First-principles data

crystal & case & method & isotropic ¹¹B hyperfine coupling constant [MHz] & A$_{dip}$(¹¹B) (A∥ = A$_{iso}$ + 2A_dip) [MHz] & ¹¹B quadrupolar coupling constant C$_Q$ [MHz] & net spin within the atom's Voronoi cell [electrons] \\
\hline
c-boron nitride & Cr substituting for B, charge 0, spin 3/2, about C2v symmetry, nucleus: B with 4 N at 1.49 to 1.58 Å, 2.64 Å from the atom with the most spin, mean of 2 alike & DD-PBE0 on HSE06 geometries & 2.47 & 1.23 & 0.34 & 0.016 \\